Computed values

r2SCAN gives Nb5W4 in I4/mmm a bulk modulus of 232 GPa. r2SCAN+rVV10 predicts that K2Sc3Te6 in C2/m has a volume of 33.8 Å³ per atom. r2SCAN+U gives the (100) facet of zircon-type ScVO4 an adsorption energy of H on an anion of -0.09 eV. BEEF-vdW, on RPBE's structures predicts that the (112) surface of YTiPt6 in P4/mmm has an adsorption energy of CO by BEEF-vdW of -1.62 eV.